First-principles data

the reaction Ru(dmpd)2* → Ru(dmpd)* + dmpd* on Ru(10-15), dmpd: 2,4-dimethylpentadienyl | harmonic transition-state theory on r2SCAN+rVV10//rev-vdW-DF2 (remark: the same calculation in rev-vdW-DF2 missed its lab check on barriers; DFT didn't follow the whole path) | log10 of the forward rate constant in s⁻¹ at 200 °C 10.3 | log10 of the forward rate constant in s⁻¹ at 300 °C 10.7 | log10 of the forward rate constant in s⁻¹ at 400 °C 10.9 | log10 of the reverse rate constant in s⁻¹ at 300 °C, per site at unit coverages -10.8 | log10 of the probability of reaction per surface impingement from the gas at 300 °C 0.0
reaction Rh(C2H4)2(acac)* + H* → Rh(C2H4)2* + Hacac* on Rh(211), Hacac: acetylacetone (enol), acac: acetylacetonate | harmonic transition-state theory on optB88-vdW//rev-vdW-DF2 (remark: the same calculation in rev-vdW-DF2 missed its lab check on barriers; only an estimate, as no saddle converged) | log10 of the forward rate constant in site⁻¹ s⁻¹ at 200 °C and unit coverages 0.4 | log10 of the forward rate constant in site⁻¹ s⁻¹ at 300 °C and unit coverages 2.8 | log10 of the forward rate constant in site⁻¹ s⁻¹ at 400 °C and unit coverages 4.6
reaction Mo(Cp)* + H* → Mo* + CpH* on Mo(110) | harmonic transition-state theory on r2SCAN+rVV10//rev-vdW-DF2 (remark: the same calculation in rev-vdW-DF2 missed its lab check on barriers; the saddle is only one stage's, and another may be higher; the barrier may be far too high, as the path may not begin at the reactant's lowest pose; DFT didn't follow the whole path) | log10 of the forward rate constant in site⁻¹ s⁻¹ at 200 °C and unit coverages 1.5 | log10 of the forward rate constant in site⁻¹ s⁻¹ at 300 °C and unit coverages 3.4 | log10 of the forward rate constant in site⁻¹ s⁻¹ at 400 °C and unit coverages 4.8 | log10 of the reverse rate constant in s⁻¹ at 300 °C, per site at unit coverages 10.6
the reaction OBO* → BO* + O* on Ir(211) | harmonic transition-state theory on optB88-vdW//rev-vdW-DF2 (remark: the same calculation in rev-vdW-DF2 missed its lab check on barriers; the barrier may be too low, as DFT didn't follow the whole path) | log10 of the forward rate constant in s⁻¹ at 200 °C 0.1 | log10 of the forward rate constant in s⁻¹ at 300 °C 2.2 | log10 of the forward rate constant in s⁻¹ at 400 °C 3.7 | log10 of the reverse rate constant in s⁻¹ at 300 °C, per site at unit coverages 5.6
reaction Ti(Cp)* + H* → Ti* + CpH* on Si-terminated TiSi(210) (axes b < c < a) | harmonic transition-state theory on rev-vdW-DF2 (remark: this method missed its lab check on barriers; a lower minimum lies just before the saddle; only an estimate, as no saddle converged) | log10 of the forward rate constant in site⁻¹ s⁻¹ at 200 °C and unit coverages -16.9 | log10 of the forward rate constant in site⁻¹ s⁻¹ at 300 °C and unit coverages -11.5 | log10 of the forward rate constant in site⁻¹ s⁻¹ at 400 °C and unit coverages -7.8
decomposition of CH₃NC(CH₃)N* to CH₃CNCH₃* and N* on the Sc/Si-terminated (010) surface of ScSi indexed with c < a < b | harmonic transition-state theory on rev-vdW-DF2 (remark: this method missed its lab check on barriers; the program warned about an electronic state) | log10 of the forward rate constant in s⁻¹ at 200 °C 1.6 | log10 of the forward rate constant in s⁻¹ at 300 °C 3.4 | log10 of the forward rate constant in s⁻¹ at 400 °C 4.7 | log10 of the reverse rate constant in s⁻¹ at 300 °C, per site at unit coverages 8.5
the reaction Ti(CH3)F3* → TiF3* + CH3* on Al-terminated Al3Ti(110) | harmonic transition-state theory on optB88-vdW//rev-vdW-DF2 (remark: the same calculation in rev-vdW-DF2 missed its lab check on barriers) | log10 of the forward rate constant in s⁻¹ at 200 °C 3.8 | log10 of the forward rate constant in s⁻¹ at 300 °C 5.5 | log10 of the forward rate constant in s⁻¹ at 400 °C 6.7 | log10 of the reverse rate constant in s⁻¹ at 300 °C, per site at unit coverages 9.3
step in which adsorbed N(CH₃)₂ and adsorbed NH₃ react to give adsorbed HN(CH₃)₂ and adsorbed NH₂ on N/Ti-terminated TiN(100) | harmonic transition-state theory on rev-vdW-DF2 (remark: this method missed its lab check on barriers; a lower minimum lies just before the saddle) | log10 of the forward rate constant in site⁻¹ s⁻¹ at 200 °C and unit coverages 10.8 | log10 of the forward rate constant in site⁻¹ s⁻¹ at 300 °C and unit coverages 11.1 | log10 of the forward rate constant in site⁻¹ s⁻¹ at 400 °C and unit coverages 11.4
reaction SiOH* → OH* + Si* on Si-terminated hexagonal MoSi2(10-11) | harmonic transition-state theory on optB88-vdW//rev-vdW-DF2 (remark: the same calculation in rev-vdW-DF2 missed its lab check on barriers) | log10 of the forward rate constant in s⁻¹ at 200 °C 3.1 | log10 of the forward rate constant in s⁻¹ at 300 °C 4.7 | log10 of the forward rate constant in s⁻¹ at 400 °C 5.8 | log10 of the reverse rate constant in s⁻¹ at 300 °C, per site at unit coverages 4.1
adsorbed TiF₂ + adsorbed H → adsorbed TiF + adsorbed HF on Si-terminated C54-TiSi₂(111) | harmonic transition-state theory on r2SCAN+rVV10//rev-vdW-DF2 (remark: the same calculation in rev-vdW-DF2 missed its lab check on barriers; the saddle is only one stage's, and another may be higher; DFT didn't follow the whole path) | log10 of the forward rate constant in site⁻¹ s⁻¹ at 200 °C and unit coverages -1.5 | log10 of the forward rate constant in site⁻¹ s⁻¹ at 300 °C and unit coverages 1.0 | log10 of the forward rate constant in site⁻¹ s⁻¹ at 400 °C and unit coverages 2.8 | log10 of the reverse rate constant in s⁻¹ at 300 °C, per site at unit coverages 11.9